Crystal, Symmetry, System, Method, Remark, Result
Al6N3As2Sb, Cm, -, r2SCAN-L, -, calculated band gap 0.0 eV
Zn8SSe7, "P3m1, trigonal", -, mBJ, -, electron effective mass 0.20 electron masses
Hf5TiRh8In2, P2/m, +2.4% biaxial strain in the (100) plane, DFT (r2SCAN), -, longest distance from In to its first shell of neighbours 3.300 Å; strain normal to the (100) plane -2.025 %
Ni3PtSe6, "R3, rhombohedral", -, DFT (r2SCAN), -, density 7.744 g/cm³; mean distance to the nearest neighbour 2.422 Å; lattice constant a 6.200 Å; lattice constant c 16.33 Å; mean distance from the Se site to its 4 nearest neighbours 2.456 Å
CrPt6Sn, P4/mmm, on the lattice of CrRh6Sn, MS1, -, magnetic moment 0.4 μB per atom
Sr6CSeCl6, "P4/mmm, tetragonal", -, SevenNet-0 (machine-learned potential), -, elastic constant C44 10.29 GPa; Poisson's ratio (Hill average) 0.292; longitudinal speed of sound in a polycrystal 4.333 km/s; transverse speed of sound in a polycrystal 2.350 km/s; elastic Debye temperature 250.8 K
PtVMo2Se8, "P2/m, monoclinic", 2 GPa, r2SCAN+rVV10, "doubtful: the average over energy may be far from the value at the Fermi level itself, and can even change the other way", density of states within about 0.4 eV of the Fermi level 0.623 states/eV per atom
NiPt7, "Fm-3m, cubic", "ε = -3% along [111], all other strain components zero", optB86b-vdW, -, calculated band gap 0.0 eV